crystal & space group & case & theory & remark & electron affinity (EA) [eV] & measured \\
\hline
Sn2PtS6 & C2/m & sheet, 2 layers & rVV10 & - & 5.1 & - \\
BiSbSeTe$_2$ & - & ultrathin sheet & DFT-PBEsol & doubtful & 4.5 & - \\
laurionite-type SrHOI & - & (110)-oriented surface, t$_{film}$ = 9.2 Å & mBEEF & - & 2.1 & - \\
ordered PbS$_{0.5}$Se$_{0.5}$ & No. 141 & (110)-oriented surface, t$_{film}$ = 8.5 Å & HISS+SOC & - & 3.8 & - \\
GeSi4 & I41/amd & (001) surface, 13.7 Å film, hydrogen-capped & DFT-r2SCAN & - & 3.9 & - \\
Sc$_2$Te$_3$ (scandium sesquitelluride) & No. 70 & (001)-oriented surface, t$_{film}$ = 18.2 Å & HISS & - & 4.2 & - \\
Pb$_3$SnS$_4$ & No. 166 & (10$\bar{1}$0)-oriented surface, t$_{film}$ = 6.0 Å & DFT-r2SCAN & - & 4.2 & - \\
BiNO$_4$ & No. 39 & ultrathin sheet, 2L & HSE06+D3 & - & 5.0 & - \\
NaNiO$_2$ (sodium nickel dioxide) & No. 59 & (100)-oriented surface, t$_{film}$ = 11.2 Å & DFT-HSE06 & doubtful & 3.4 & - \\
AgSbS & No. 62 & (100)-oriented surface, t$_{film}$ = 6.2 Å & HSE12s+SOC & - & 4.2 & - \\
Pb$_2$Sn$_4$S$_3$Se$_3$ & No. 164 & (10$\bar{1}$0)-oriented surface, t$_{film}$ = 7.2 Å & DFT-PBEsol & - & 4.4 & - \\
B8 baria & - & (10$\bar{1}$0)-oriented surface, t$_{film}$ = 13.0 Å & DFT-HSE06 & - & 0.6 & BaO (Fm-3m): electron affinity = 1 eV (single crystal, approximate value, optical) \\
CsAuTe2Se & C2/c & (001) surface, 11.4 Å film & DFT-r2SCAN & - & 3.7 & - \\
Ga$_5$AlN$_3$Sb$_3$ & No. 8 & (010)-oriented surface, t$_{film}$ = 5.6 Å & DFT-HSE06 & - & 4.0 & - \\
CsZnAs & No. 12 & (010)-oriented surface, t$_{film}$ = 4.2 Å & DFT-HSE06 & - & 2.5 & - \\
In$_3$GaPSb$_3$ & No. 160 & (11$\bar{2}$0)-oriented surface, t$_{film}$ = 8.8 Å & HISS & - & 3.6 & - \\